Computed values

Q: What does HSE06 on r2SCAN geometries give for an In atom (bonded to 4 O; 3.29 Å from the defect) at an O vacancy holding one H (charge -1; as H on metal; the missing O was bonded to 1 In, 1 Ga and 2 Zn; nearest metals Ga at 1.9 Å, Zn at 2.0 Å, In at 2.2 Å, Zn at 2.7 Å and Ga at 3.5 Å) in amorphous InGaZnO₄ with a low mass density of 5.53 g cm⁻³ (remark: such values missed their lab check, which had only other elements; a learned potential made the glass; it may ionize in a larger cell; metals trap two of the electrons, and in HSE06 such forms are almost never as stable as charge +1)?
A: The quadrupole coupling C_Q of ¹¹⁵In is -211 MHz.